Simulation summary

| formula | space group | system | functional | theoretical band gap [eV] | expt. |
|---|---|---|---|---|---|
| tetragonal ZnBeS$_2$ | I$\bar{4}$2d, #122 | - | DD-RSH-CAM with spin-orbit coupling | 4.7 | - |
| Be2PoTe | P3m1 | - | r2SCAN+rVV10 | 2.2 | - |
| BaV2O6 | P-31m | - | HSE06 hybrid DFT | 2.9 | - |
| Th2TlC2Te2 | P21/c | - | r2SCAN+rVV10 | 0.0 | - |
| orthorhombic Li$_4$TiS$_4$ | I222, #23 | - | HSE06 hybrid DFT | 2.1 | - |
| tetragonal Y$_2$BiO$_2$ | I4/mmm, #139 | - | r2SCAN+rVV10 | 0.0 | band gap 0 eV (a metal, no gap) |
| tetragonal Ni$_9$Sn$_2$Bi$_2$ | I4mm, #107 | - | r2SCAN meta-GGA | 0.0 | - |
| stannite Cu$_2$ZnSiTe$_4$ | - | - | HSE06 hybrid DFT | 1.0 | band gap 1.47 eV (stannite, 300 K, direct) |
| Li2O | Fm-3m | start: r²SCAN | GW (G0W0 from r2SCAN) | 8.2 | band gap 8.0 eV (single crystal) |
| hexagonal Cs$_3$C$_8$ | P$\bar{6}$m2, #187 | - | r2SCAN+rVV10 | 0.0 | - |
| tetragonal Tl$_2$GaAlTe$_4$ | I$\bar{4}$2m, #121 | - | HSE06 hybrid DFT | 1.0 | - |
| trigonal SrBiSbO$_6$ | P312, #149 | - | HSE06 hybrid DFT | 3.4 | - |
| monoclinic FeAsP$_3$ | C2/c, #15 | - | HSE06 hybrid DFT | 1.7 | - |
| monoclinic LaCuSe$_2$ | P2$_1$/c, #14 | - | HSE06 hybrid DFT | 1.7 | - |
| In2AlAsSe3 | Cm | - | HSE06+D3 | 1.5 | - |
| CsKMg2F6 | P-6m2 | - | HSE06 hybrid DFT | 8.8 | - |
| trigonal Cd$_2$I$_3$ | P$\bar{3}$m1, #164 | - | HSE06 hybrid DFT | 2.7 | - |
| Ra3Y2O5Se | P4/mmm | - | HSE06 hybrid DFT | 3.5 | - |
| pure-silica chabazite (silicon dioxide) | - | - | DD-r2SCANH | 11.6 | SiO2 (phase not stated): band gap 9.0 eV (indirect) |
| tetragonal yttrium oxide chloride | P4/nmm, #129 | - | HSE06 hybrid DFT | 6.5 | - |
| double perovskite Ba$_2$YSbO$_6$ | Fm$\bar{3}$m, #225 | - | r2SCAN meta-GGA | 4.8 | - |
| alpha-Hg3S2Cl2 | I213 | - | HSE06 hybrid DFT | 3.1 | band gap 2.56 eV (indirect) |
| LaInF6 | P21/m | - | r2SCAN+rVV10 | 5.9 | - |
| orthorhombic PbReO$_4$Cl | Pmn2$_1$, #31 | - | HSE06+D3 | 4.7 | - |